First-principles data

crystal	symmetry	theory	isotropic aggregate V_S [km/s]	elastic Debye temperature θ_D [K]
Ag3Mn3VTe8	R-3m, #166	DFT (PBEsol)	1.613	187.1
MoNi3	P6_3/mmc, #194	r2SCAN meta-GGA	3.185	469.6
ScMn2In4	I4/mmm, #139	DFT (PBEsol)	2.214	274.5
Li3TaNb2Co3Al3	P1, #1	DFT (PBEsol)	3.476	484.7
PdSnSe4	P21/c	rVV10	1.424	163.7
W2Ru2Cu3Ni	Cm, #8	MACE-MPA-0 (machine-learned potential)	2.585	365.4
Cd2SnGeAs4	Aem2, #39	PET-OMat-S (machine-learned potential)	2.041	222.8
Ba3FeTa2O9	P-3m1, #164	DFT (PBEsol)	3.129	437.0